First-principles data

Crystal; Space group; Case; Method; Rigid separation energy (at a rigid opening of 0.25 Å) [J/m²]; Rigid separation energy (at a rigid opening of 0.45 Å) [J/m²]; Rigid separation energy (at a rigid opening of 0.65 Å) [J/m²]; Rigid separation energy (at a rigid opening of 0.9 Å) [J/m²]; Rigid separation energy (at a rigid opening of 1.4 Å) [J/m²]; Rigid separation energy (at a rigid opening of 2.2 Å) [J/m²]
cubic CoSi₂; Fm3̄m; cleavage fracture on a (111) plane decorated with Ni_Co substitutional defects, fluorite-type structure, 2.05 Ni per nm² or 1 per 4 primitive cells of the plane, neutral cell, cut between atomic planes 1.53 Å apart, with Si outermost on both sides; r²SCAN; 0.410; 0.997; 1.575; 2.188; 2.933; 3.244